First-principles data

vulcanite CuTe / LDA / D(E) averaged from about 0.2 eV below to about 0.2 eV above EF: 0.397 states/eV per atom / mean Fermi velocity ⟨vF⟩: 6.645 10⁵ m/s
monoclinic Li2Zn [Cm], point defect V_Li⁰ (site 1 of 2), 27-atom cell / PBE / average displacement of first-nearest-neighbor atoms away from the defect site: -0.035 angstrom / maximum atomic displacement in the host lattice: 0.095 angstrom